Calculated properties

Compound & Symmetry & Case & Method & Remark & Result \\
\hline
monoclinic HfO2 & P21/c & interstitial Rh, net spin 0 μB at charge +1 and 1 μB at charge 0 & r²SCAN + one-dimensional multiphonon theory with HSE06 coupling & one charge is never the lowest (negative U); from an extrapolated curve; other routes probably dominate; such values missed their lab check badly, and real capture can be far faster & electron capture cross-section σ$_n$ at 300 K via direct multiphonon emission, defect charge q = +1 before capture 2e-17 cm² \\
the reaction Rh(C2H4)2(Cp)* → Rh(C2H4)(Cp)* + C2H4* on Rh(111) precovered with 5.7 NH per nm² & - & 1.57 nm² cell & harmonic transition-state theory on RPBE//rev-vdW-DF2 & may be too fast, as any rise to the separated fragments isn't counted & log10 of the reactive sticking coefficient at 300 °C, neglecting site blocking by the layer -17.8 \\
Rh_6 cluster on the bare TiN(111) surface with Ti as the outermost layer & - & most favorable adsorption geometry found, cluster unreacted with the surface & GGA-PBEsol & the same calculation in r2SCAN+rVV10 missed its lab check; a larger cell may hold a lower, longer shape; the slab's magnetism may be an artefact & formation energy per atom relative to the bulk metal -0.55 eV; mean adsorption energy per atom relative to free atoms (positive = exothermic) 7.22 eV; energy required to break up into separate 4- and 2-atom clusters on the surface 0.31 eV; energy required to break up into separate 3- and 3-atom clusters on the surface 0.22 eV \\
a free-standing (111) film of 10 cation layers cut from monoclinic (P21/c) Hf0.5Zr0.5O2 & - & Hf and Zr in alternate planes, bare & one-shot HSE06 on r²SCAN+rVV10 orbitals and geometries & not checked against measurements & surface energy (mean of both faces) 1.29 J/m^2; energy measured from that of the bulk P21/c monoclinic structure 197.6 meV per cation \\
Ti2AlN & P63/mmc & Co migration by the vacancy mechanism, on Al's site, paired with a vacancy of Al & HSE06 on r²SCAN geometries & not checked against measurements; a hybrid on so coarse a k-mesh is unreliable in a metal; activation energies built on it missed their lab check & migration barrier within the (001) plane 0.95 eV; maximum saddle-point energy of the dopant-moving jumps, with the lowest dopant–vacancy pair as zero 0.95 eV \\
Ir(111) surface with a 1/4 ML (2×2) oxygen overlayer in fcc hollow sites & - & Cl atom (bonded to W, and to Ir of the surface; one of 2 alike) of intact adsorbed WCl5, surface concentration Γ = 0.98 nm⁻² & RPBE ΔSCF on r²SCAN+rVV10 geometries & not checked against measurements; a bond of the surface opens & ΔBE(Cl 2p3/2) vs. Cl bonded to H in HCl(g) (adsorbate-free surface work function Φ added) -3.60 eV \\
gaseous Ru(cod) & - & name: (1,5-cyclooctadiene)ruthenium & binary-encounter-Bethe (BEB) theory on Hartree-Fock orbitals with an ωB97M-V threshold & not checked against measurements; Hartree-Fock's electronic state may differ from DFT's & k$_{iz}$ (Maxwellian, T$_e$ = 2 eV) 1.9e-15 m³/s; k$_{iz}$ (Maxwellian, T$_e$ = 3 eV) 1e-14 m³/s; k$_{iz}$ (Maxwellian, T$_e$ = 5 eV) 4.9e-14 m³/s; k$_{iz}$ (Maxwellian, T$_e$ = 10 eV) 2.1e-13 m³/s \\
a-InGaZnO (In:Ga:Zn = 4:1:1) & - & In atom (neighbours O at 2.12, 2.14, 2.15 and 2.15 Å; H at 1.81 Å; nearest metal In at 3.17 Å; 1.81 Å from the defect) at interstitial H (charge -1; as H on metal; nearest metals In at 1.8 Å, In at 2.0 Å, In at 2.4 Å, In at 3.2 Å and In at 3.6 Å) & r²SCAN & such values missed their lab check, which had only other elements; a learned potential made the glass; the structure isn't a minimum in HSE06; usually not the lowest form at this charge; includes a lasting rearrangement of the glass; the sign means little, as η is near 1 & ¹¹⁵In NMR quadrupolar coupling parameter C_Q 262 MHz; quadrupolar asymmetry parameter η$_Q$ 0.97 \\
Ru in place of one Pt atom in the top plane of the Pt(111) surface & - & - & BEEF-vdW on rescaled rev-vdW-DF2 geometries & the same calculation in rev-vdW-DF2 missed its lab check on pure metals & energy to replace one platinum atom with ruthenium using the elemental solids as reservoirs 0.71 eV; energy of the impurity at this site relative to the same kind of site 4.6 Å deep (negative means more stable here) 0.65 eV \\
amorphous SiO2 with 4.1 OH per nm² & - & W atom (in a molecule with no bond to the surface; bonded to 6 C) of intact adsorbed W(CO)6, coverage 0.69 per nm² & HSE06 ΔSCF on r²SCAN+rVV10 geometries & its lab check passed, but had no case like this; one small patch, and a learned potential made the glass; the surface is metastable, as it has a lower form; its calibration, in a metal, may not carry over; less sure for a transition metal in a compound & BE(W 4f7/2) relative to E$_{vac}$ of the surface prior to adsorption (single-line experimental calibration) 37.57 eV \\
NH$_3$-assisted hydrolysis of the Si–C bond in Si(OSiH$_3$)$_3$-CH$_3$ (a low-k organosilicate cluster model) in aqueous solution & - & 3 extra explicit H2O, [etchant] = 1 M, associative pathway & B3LYP-D4/C-PCM & this method missed its lab check & ΔG at 25 °C from the lower to the upper of the two points defining the ωB97M-V barrier 190.1 kJ mol⁻¹ \\
a-InGaZnO (In:Ga:Zn = 3:1:2) & - & Ga atom (bonded to 4 O; 3.04 Å from the defect) at an O vacancy holding two H (charge +2; as one H on metal and a hydroxyl; the missing O was bonded to 2 In and 1 Ga; nearest metals Ga at 1.8 Å, In at 2.2 Å, In at 2.4 Å, Ga at 3.4 Å and Zn at 3.5 Å) & HSE06 on r²SCAN geometries & such values missed their lab check; a learned potential made the glass & ⁷¹Ga C_Q -17.9 MHz \\
gaseous MoF⁻ & - & quintet, anion of: molybdenum monofluoride & PBE0-D3(BJ)//ωB97X-D3(BJ) & a ground state's spin is unsure & electronic energy difference E(septet) − E(quintet) -0.01 eV \\
In on Ta's site in amorphous Ta4N5 & - & mean over sites & RPBE on r²SCAN geometries & not checked against measurements; a learned potential made the glass & E$_{sub}$ (vs. bulk In and bulk Ta) 3.15 eV \\
beta-gallium(III) oxide & #12 & interstitial copper (Cu$_\text{i}$), at the global minimum of its migration energy profile & GGA-PBEsol & not checked against measurements & relaxation volume ΔV$_{rel}$ of the +1 charge state, Fermi energy at the valence band edge 11.4 Å^3; relaxation volume for q = +1, E$_F$ at the CBM 18.7 Å^3 \\
β-silicon nitride & #176 & vacancy on the nitrogen sublattice complexed with substitutional boron on the silicon site (VN–BSi), charge +1, spin 1/2, on the N site with 3 Si at a mean 1.73 Å, about Cs symmetry, nucleus: N with 3 Si at 1.69 to 1.75 Å, 1.69 Å from the atom with the most spin & r²SCAN on HSE06 geometries & this charge is never the stable one; in a test radical the isotropic part was over 25% off the all-electron value & ¹⁴N isotropic hyperfine coupling constant 23.5 MHz; nitrogen-14 anisotropic hyperfine parameter (A∥ − a)/2 4.29 MHz \\
F_Se substitutional impurity in unsupported 2D penta-PdSe$_2$ & - & - & rev-vdW-DF2 & not checked against measurements & formation enthalpy of the neutral defect with respect to F$_2$(g) and Se(s) -0.80 eV \\
gas-phase electron-impact dissociative ionization SnCl$_3$(OH) + e⁻ → OH⁺ + SnCl$_3$ + 2e⁻ & - & - & B2GP-PLYP-D3(BJ)//ωB97X-D3(BJ) & not checked against measurements & E$_{th}$ (thermochemical, 0 K) 16.50 eV \\
amorphous In-Ga-Zn oxide (In:Ga:Zn = 1:3:2) & - & O atom (bonded to 3 Ga; 2.73 Å from the defect) at an O vacancy holding one H (charge -1; as H on metal; the missing O was bonded to 1 In, 1 Ga and 1 Zn; nearest metals Zn at 1.8 Å, In at 2.3 Å, Ga at 2.8 Å, Zn at 3.2 Å and Ga at 3.5 Å) & LAK on r²SCAN geometries & such values missed their lab check; a learned potential made the glass; metals trap two of the electrons, and in HSE06 such forms are almost never as stable as charge +1; includes a lasting rearrangement of the glass & NQCC C_Q for ¹⁷O 5.55 MHz \\
La,Cl-codoped monoclinic ZrO$_2$ (P21/c) with La on 3.12% of cation sites and Cl on 1.56% of anion sites & - & zero stress, one Zr$_{31}$LaO$_{63}$Cl special quasirandom structure (SQS) & HSE & not checked against measurements & calculated energy band gap (counting any defect levels) 5.24 eV \\
SiF$_4$(ads) on Si-terminated TiSi$_2$(111), C54 phase & - & - & rev-vdW-DF2 & this method missed its lab check on binding energies & G$_{ads}$ (harmonic), 10 Pa, 200 °C 0.88 eV; G$_{ads}$ (harmonic), 10 Pa, 300 °C 1.09 eV; G$_{ads}$ (harmonic), 10 Pa, 400 °C 1.29 eV \\
amorphous HfO$_2$ on single-layer WSe$_2$ & - & O atom (bonded to 3 Hf at 2.08 to 2.13 Å; 1.5 Å into the amorphous HfO2 from the interface) in a stack & HSE06 ΔSCF on HSE06+D3(BJ) geometries & atoms' shifts narrowly missed their lab check; one small model of the interface & O 1s binding energy shift relative to the average inside the amorphous HfO$_2$ -0.15 eV \\
Co(CH$_3$)Cl + H → CoCl + CH$_4$ reaction with all species adsorbed on Co(0001) & - & - & rev-vdW-DF2 & this method missed its lab check; the saddle is only one stage's, and another may be higher; DFT didn't follow the whole path & activation barrier from reactants adsorbed at infinite separation 0.80 eV \\
isolated Sr⁰–Zr⁰ atom pair & - & lowest electronic state found, unrestricted calculation & scalar-relativistic r²SCAN & spin-contaminated, so the true ground state's may differ & net number of unpaired electrons at 2.4 Å 4; net number of unpaired electrons at 2.6 Å 4 \\